Calculated properties

* splitting of surface-bound CH3CH2OH into surface-bound CH3CHOH and H on the ruthenium (0001) surface already carrying 1.9 cyclopentadienyl ligands per square nanometer, surface cell area 1.59 nm²: r2SCAN+rVV10//rev-vdW-DF2 (remark: the same calculation in rev-vdW-DF2 missed its lab check on clean surfaces' barriers; any barrier to entering the layer is left out) energy of the transition state relative to the gas-phase reactant -0.13 eV
* the reaction MoH2(EtCp)2* → MoH2(cyclo[C(CHCH3)CHCHCHCH])(EtCp)* + H* on Mo(110) precovered with 9.1 O per nm², 1.75 nm² cell: r2SCAN+rVV10//rev-vdW-DF2 (remark: the same calculation in rev-vdW-DF2 missed its lab check on clean surfaces' barriers) energy of the transition state relative to the gas-phase reactant -3.60 eV, energy of the transition state less that on the clean surface, both relative to the gas 1.32 eV
* dissociation of adsorbed HCOOH into adsorbed HCO and OH on Ir(111) with 1.2 ethylcyclopentadienyl (EtCp) per nm² already adsorbed, surface cell area 1.61 nm²: optB88-vdW//rev-vdW-DF2 (remark: the same calculation in rev-vdW-DF2 missed its lab check on clean surfaces' barriers; any barrier to entering the layer is left out) energy of the transition state relative to the gas-phase reactant -0.41 eV
* reaction Rh(EtCp)(cod)* → Rh(cyclo[C(CHCH3)CHCHCHCH])(cod)* + H* on Rh(211) precovered with 7.9 NH per nm², 1.78 nm² cell, cod: 1,5-cyclooctadiene: RPBE//rev-vdW-DF2 (remark: any barrier to entering the layer is left out) energy of the transition state relative to the gas-phase reactant 1.20 eV